When an O atom (bonded to 1 In and 2 Ga; 2.68 Å from the defect) at an O vacancy holding one H (charge +1; as H on metal; the missing O was bonded to 1 In, 1 Ga and 2 Zn; nearest metals Zn at 1.7 Å, Zn at 1.8 Å, Ga at 2.1 Å, In at 3.0 Å and Zn at 3.2 Å) in amorphous InGaZnO4 (cooled at 3 K/ps) is calculated with DFT-r2SCAN (remark: such values missed their lab check; a learned potential made the glass; includes a lasting rearrangement of the glass), the ¹⁷O quadrupolar coupling constant C_Q is 3.94 MHz and the asymmetry parameter of the nuclear quadrupole interaction is 0.20.